Simulation summary

Crystal & Space group & Case & Method & Remark & Top optical phonon [cm⁻¹] \\
\hline
KLi₂PS₄ & I-42m & with the lattice vectors of KLi₂AsS₄ & r2SCAN & without LO-TO splitting & 531 \\
SrZrPt₂ & P4/mmm & - & HSE06 & without LO-TO splitting & 191 \\